Li2MnF6 in P42/mnm, -2.4% biaxial strain in the (001) plane, other dimensions held by PBEsol (remark: doubtful) -> hole mass (harmonic mean over directions) 6.657 m_e